DFT (r2SCAN) gives In₁₂P₆As₃BiSb₂ (P1) (remark: doubtful: it includes the strain energy of another functional's geometry) an E_form of -0.3 eV per atom.